First-principles data

## diamond cubic Si (Fd-3m), nearest-neighbor Fe$_{\mathrm{i}}$–H$_{\mathrm{i}}$ pair, charge 0, spin 3/2, about Cs symmetry, nucleus: Si with 1 H at 1.58 Å, 3 Si at 2.32 to 2.39 Å and 1 Fe at 2.39 Å, 2.39 Å from the atom with the most spin
r2SCAN on HSE06 geometries results
remark: the isotropic part lacks core polarization
A$_{iso}$(²⁹Si): -10.2 MHz
anisotropic HF interaction constant b for ²⁹Si (defined by A∥ = a + 2b): -2.39 MHz

## 4H-SiC, nearest-neighbor Cl$_{\mathrm{C}}$–V$_{\mathrm{C}}$ pair, 4H polytype, charge +2, spin 1/2, on the quasi-cubic site of C and the quasi-cubic site of C, about C1 symmetry, nucleus: Si with 2 C at 2.01 to 2.04 Å and 3 Si at 2.30 to 2.65 Å, 2.65 Å from the atom with the most spin
HSE06 results
remark: the isotropic part lacks core polarization
A$_{iso}$(²⁹Si): 81.6 MHz
anisotropic HF interaction constant b for ²⁹Si (defined by A∥ = a + 2b): -8.84 MHz

## beta-Si3N4 (P63/m), O on N's site next to a vacancy of N, charge -1, spin 1/2, on the N site with 3 Si at a mean 1.73 Å and the N site with 3 Si at a mean 1.74 Å, about Cs symmetry, nucleus: Si with 3 N at 1.73 to 1.78 Å and 1 Si at 2.33 Å, 2.33 Å from the atom with the most spin, mean of 2 alike
r2SCAN on HSE06 geometries results
remark: the isotropic part lacks core polarization
A$_{iso}$(²⁹Si): 38.6 MHz
anisotropic HF interaction constant b for ²⁹Si (defined by A∥ = a + 2b): -3.24 MHz